First-principles data

Compound, Symmetry, Case, Theory, Remark, Result, measured
defect chalcopyrite ZnIn₂Te₄, -, at 1.5 GPa, PBE+D3(BJ), doubtful, CBM effective mass 0.09 m_e, -
NbCrN₂, "Pmm2, No. 25", +1.2% [001] uniaxial strain, DFT-PBEsol, -, atomic volume 9.4 A^3/atom, -
PbSrZr₂O₆, "P4/mmm, No. 123", -, DFT (LDA), -, relative energy vs. the Cmmm polymorph 41.14 meV atom⁻¹, -
Nb₂MoN₃, "P6̄m2, No. 187", -, RPBE, -, density of states N(E) averaged over approximately EF ± 0.4 eV 0.357 states/eV per atom, -
Mn3Ir, P63/mmc, -, DFT-PBE, -, atomic volume 11.7 A^3/atom, -
rock-salt TiN, Fm-3m, "+2% uniaxial strain along [001], other dimensions held", WC, -, density of states N(E) averaged over approximately EF ± 0.2 eV 0.433 states/eV per atom; mean magnitude of the group velocity on the Fermi surface 6.897 10⁵ m/s, -
tetragonal BaTiO₃, -, "uniaxial ε_[001] = +1.6%, ε⊥ = 0", DFT-PBE, doubtful, mh* (harmonic average over directions) 1.276 m_e, -
In₄AlN₅, "R3m, No. 160", -, PET-MAD-S 1.6 (machine-learned potential), without LO-TO splitting, maximum zone-center phonon frequency (no LO-TO splitting) 760 cm⁻¹, -
InTaO₂, "R3̄m, No. 166", -, PET-OMAD-S (machine-learned potential), without LO-TO splitting, maximum zone-center phonon frequency (no LO-TO splitting) 535 cm⁻¹, -
TiO₂-II, "Pbcn, No. 60", -, PBEsol0, -, calculated smallest direct gap 4.964 eV, "TiO2 (anatase, I41/amd): smallest direct gap 3.5 eV"
Ti₃NbAl₂C₂, "P3̄m1, No. 164", "P3̄m1-type order, 17% pairs of dissimilar atoms", DFT-PBE, doubtful: it includes the strain energy of another functional's geometry, formation energy from the elements -0.69 eV atom⁻¹, -
Mo2IrCo, P3m1, -, r²SCAN+rVV10, -, density of states N(E) averaged over approximately EF ± 0.2 eV 0.796 states/eV per atom; mean magnitude of the group velocity on the Fermi surface 4.076 10⁵ m/s; spin polarisation near the Fermi level -16.19 %; maximum spin magnetic moment on a single atom 1.525 μ_B, -